DFT results

Crystal; Space group; System; Method; Result
Pt3ZnS6; Cmmm; -; WC; mean density of states in a window of roughly ±0.4 eV centred on E_F 0.164 states/eV per atom
orthorhombic ordered Cd0.2Hg0.8S; Imm2; (100)-oriented surface, 6.2 Å thick film; HSE06; calculated minimum vertical band gap 1.887 eV